Calculated properties

compound	space group	theory	Fröhlich coupling constant α of the more strongly coupled carrier (r2SCAN phonons)
rock-salt calcium monoselenide	Fm3̄m	r2SCAN's bands and phonons, by Fröhlich's formula	1.6
Na₂CuP	Cmcm	r2SCAN's bands and phonons, by Fröhlich's formula	0.90